| Compound | Space group | Case | Theory | Electron effective mass [electron masses] |
|---|---|---|---|---|
| w-BN | P6_3mc | under biaxial strain of +0.75% in the (0001) plane | mBJ | 0.44 |